Simulation summary

(110) YScN2 surface (I41/amd, No. 141), 16.6-Å-thick slab | AM05 | CBM depth below vacuum 2.3 eV
(010) HNiOCl surface (R3m, No. 160), 6.5-Å-thick slab | r2SCAN | CBM depth below vacuum 4.8 eV
BaAgSF (P4/nmm), (100) surface, 4.2 Å film | HISS | CBM depth below vacuum 2.5 eV
Hf3S2SeTe3, neutral S vacancy in a sheet, 36-atom cell | HSE06 (remark: doubtful: the k-mesh, or the interpolation on it, may be too coarse) | CBM depth below vacuum 4.4 eV
mercury diiodide (I41/amd, No. 141), nanosheet, 1-layer | r2SCAN+rVV10 | CBM depth below vacuum 4.3 eV
La2CoRhO6 (R-3), (11-20) surface, 5.6 Å film | HSE06 | CBM depth below vacuum 4.3 eV
(001) Li2TeS3 surface (P21/c, No. 14), 7.7-Å-thick slab | SG4 | CBM depth below vacuum 4.2 eV
W2S3Te (C2/m), sheet, 3 layers | HSE06+D3(BJ) (remark: doubtful) | CBM depth below vacuum 4.3 eV
(100) TlCuBiCl6 surface (C2, No. 5), 10.4-Å-thick slab | PBEsol | CBM depth below vacuum 6.4 eV
Ga2TeS, nanosheet | LDA (remark: doubtful) | CBM depth below vacuum 4.2 eV
(110) cobalt phosphosulphide surface (P21/c, No. 14), 11.3-Å-thick slab | r2SCAN+rVV10 | CBM depth below vacuum 4.9 eV
(100) Na3Tl2Br5 surface (C2/m, No. 12), 6.3-Å-thick slab | mBEEF | CBM depth below vacuum 3.0 eV